First-principles data

HfWMo2Si8 [Cmmm], neutral C interstitial, 24-atom cell by HLE17 => density of states N(E) averaged over approximately EF ± 0.4 eV 0.289 states/eV per atom
W₄Nb [C2/m] by PET-OMat-S (machine-learned potential) => V/N 16.5 Å^3/atom
InGaSe2 [P3m1], sheet, 1 layer by HSE06@PBE (remark: doubtful) => EA 3.91 eV
ordered Sc₂Te₀.₅Se₂.₅ [C2] by AM05 => directionally averaged hole effective mass (harmonic mean) 0.366 m₀
Ta4C5 [I4/m] by r²SCAN => cell parameter a 7.053 Å, lattice parameter c 4.375 Å, ρ 11.96 g cm⁻³, nearest-neighbor distance averaged over all atoms 2.154 Å, average distance between Ta and its 6 nearest neighbours 2.205 Å
rock-salt gallium(II) telluride [Fm-3m], (110) face, 8.2-Å-thick slab by MACE-MPA-0 (machine-learned potential) => surface energy 0.20 J/m²
thortveitite-type indium digermanate, manganese replacing germanium, site fraction 1/6 by GGA-PBEsol => substitution energy E_sub 1.09 eV
CoCaTeO₅ [C2/c] by GGA-PBEsol => density of states N(E) averaged over approximately EF ± 0.4 eV 0.273 states/eV per atom, spin polarization near EF -95.39 %, highest spin magnetic moment among all atomic sites 2.382 μ_B
Sr2CrN3 [P-1], (001) surface, 18.1 Å film by HSE => EA 1.79 eV
Al₈Ga₂P₄SbAs₅ [C2] by MACE-MPA-0 (machine-learned potential) => V/N 22.8 Å^3/atom
GaAl2P2As [I-4m2] by DFT-LDA => compression modulus 86 GPa
Zn₇S₄Se₃ [R3m], arsenic replacing selenium (site 1 of 3), site fraction 1/9 by MACE-MPA-0 (machine-learned potential) => substitution energy E_sub 1.65 eV